Computed values

1. bare buckled-dimer Si(100), p(2×2) cell, following fluorine adsorption to 8.5 × 10¹⁴ cm⁻², removal of one surface atom as SiF2(g), A = 1.18 nm² per surface cell: RPBE//r²SCAN+rVV10 (remark: not checked against measurements; a rebuilt layer, which a real surface needn't reach; an upper bound) energy required for removal at the least strongly held site found, any ligands being taken from the surface 1.95 eV
2. gas-phase DEA channel SnCl(NH$_2$)$_3$ + e⁻ → SnCl(NH$_2$)$_2$⁻ + NH$_2$: CCSD(T)//ωB97X-D3(BJ) (remark: not checked against measurements) thermochemical threshold E$_{th}$(0 K) 0.34 eV
3. gas-phase reaction SeH(SMe) → Se + MeSH: CCSD(T)//PBE0-D3(BJ) (remark: not checked against measurements; the saddle lies below the separated products; the products need a change of spin) one-step enthalpy of the transition state relative to the reactants at 298 K 141.0 kJ/mol
4. α-quartz SiO$_2$, carbon–nitrogen complex (CO–NO), charge +1, C1 symmetry, local vibrational mode: the 2nd highest of 2, in a phonon gap: DFT-r2SCAN (remark: its lab check passed, but had no case like this; may lie within the host's longitudinal optical band) harm. freq. 900 1/cm, localised-mode wavenumber in the harmonic approximation for ¹⁵N rather than ¹⁴N on the defect's N site 893 1/cm, harmonic wavenumber for ²⁸Si → ³⁰Si substitution at a site 1.94 Å from the C atom of the defect 898 1/cm
5. aqueous-phase attack of the HF$_2$⁻ ion that cleaves the Si–N bond of Si(NH$_2$)$_2$F-NHSiH$_3$ (a cluster representing silicon nitride), with 6 extra explicit water molecules and 1 M etchant, via an associative route: ωB97M-V/SMD//B3LYP-D4 (remark: this method missed its lab check) electronic energy of the pre-reaction complex with respect to the separated reactants -36.2 kJ/mol, ΔE$_{elec}$ of TS1 (Si-F formation) vs. separated reactants -24.7 kJ/mol, electronic energy of formation of the first intermediate (adduct) from the isolated reactants -109.9 kJ/mol, electronic energy change from the isolated reactants to transition state 2 (2 transfers of hydrogen) -45.2 kJ/mol, electronic energy ΔE of intermediate 2 (adduct) referenced to the free reactants -49.8 kJ/mol, electronic energy of the third transition state (hydrogen transfer) with respect to the separated reactants -39.5 kJ/mol
6. near-interface Si dangling bond (back bonds: 2 N, 1 O) in Si$_2$N$_2$O on Si(001), 3.4 Å into the amorphous Si2N2O from interface 2, total charge 0, reaction: Si-H + NH3 → Si-NH2 + H2: HISS (remark: one path at one site in one model; the bonds that change differ from those named; not checked against measurements) forward reaction barrier 2.66 eV, reverse barrier 1.17 eV, energy change of the reaction (products minus reactants) 1.49 eV
7. intermediate in the aqueous cleavage of the Ge-O bond of GeH3-OH by HF with H3O⁺, 3 further explicit waters, etchant at 1 mol/L, its parts already together, associative path; at this point: adduct: B3LYP-D4/C-PCM d(Ge–O) for the bond to the leaving group 2.344 Å, new-bond length d(Ge–F) 1.904 Å, ∠(new bond, bond to LG) 179 degrees
8. amorphous Si$_2$N$_2$O (1.7 NH$_2$/nm², 3.4 OH/nm², 3.4 NH/nm²), reaction N-H* + Ru(EtCp)2 → N-Ru(EtCp)* + EtCpH (Ru(EtCp)2 = bis(ethylcyclopentadienyl)ruthenium), 1.18 nm² surface unit cell, gas-phase pressure of 10 Pa: transition-state theory on r²SCAN+rVV10 (remark: this method missed its lab check on sticking probabilities; its edge-sharing tetrahedra may be unusually reactive; one patch of a glass that a learned potential made; the slab has a lower form; with estimated vibrations) E$_a$(from adsorbed state, 250 °C) in the Arrhenius rate law 2.09 eV, log10 A (s⁻¹), reaction from the adsorbed state, 250 °C 12.0, base-10 logarithm of the unimolecular rate constant from the adsorbed state in s⁻¹ at 250 °C -8.1, log10(k$_{rev}$/s⁻¹) at 250 °C 8.5, log10 of the reactive sticking probability at 250 °C -19.2
9. ordered Hf$_{0.5}$Zr$_{0.5}$O$_2$ [Pc], oxygen–oxygen complex ($\mathrm{O_{i}}$–$\mathrm{O_{i}}$), polar orthorhombic phase, Hf and Zr in alternate (001) planes, charge -1, spin 1/2, about C1 symmetry, nucleus: O with 1 O at 2.01 Å, 2 Hf at 2.06 to 2.46 Å and 1 Zr at 2.10 Å, part of the defect and with the most spin: PBEsol on HSE06 geometries (remark: this charge is never the stable one) Fermi contact hyperfine coupling a$_{iso}$ of ¹⁷O -40.0 MHz, axial component of the ¹⁷O hyperfine tensor, (A∥ − A$_{iso}$)/2 -75.0 MHz, C$_Q$(¹⁷O) -6.63 MHz, site spin magnetisation (Voronoi-cell integration) 0.470 electrons
10. SiI$_3$N(CH$_3$)$_2$* → SiI$_2$N(CH$_3$)$_2$* + I* on the Si-terminated TaSi$_2$(10-12) surface: optB88-vdW//rev-vdW-DF2 (remark: the same calculation in rev-vdW-DF2 missed its lab check) E$_a$ from the adsorbed reactant 0.14 eV, energy of the activated complex relative to the reactant in the gas phase -0.86 eV
11. Cl + Pd system (two neutral atoms in free space), classical trajectories on the repulsive branch of the lowest potential curve found, at the stated c.m. energy: scalar-relativistic LDA (remark: not checked against measurements) elastic momentum-transfer cross section Q$_m$ at 100 eV 3.69 Å², elastic momentum-transfer cross section Q$_m$ at 300 eV 2.34 Å², elastic momentum-transfer cross section Q$_m$ at 1000 eV 1.26 Å², elastic momentum-transfer cross section Q$_m$ at 3000 eV 0.615 Å²
12. Zr$_5$Pb$_3$Sn [P6$_3$/mcm], after r2SCAN structural relaxation: LAK + Boltzmann transport with a constant relaxation time (remark: the same calculation in r2SCAN missed its lab check on Hall coefficients for a constant mean free path; so anisotropic that a polycrystal's value can lie far from the mean) low-field Hall coefficient R$_0$ for H ∥ a at T = 295 K -2.14 ×10⁻¹⁰ m³/C, normal Hall coefficient at 295 K in a weak magnetic field parallel to c (negative for n-type conduction) 6.97 ×10⁻¹⁰ m³/C, ordinary R$_H$ at 295 K (low-field limit, directional average, negative if electron-like) 0.897 ×10⁻¹⁰ m³/C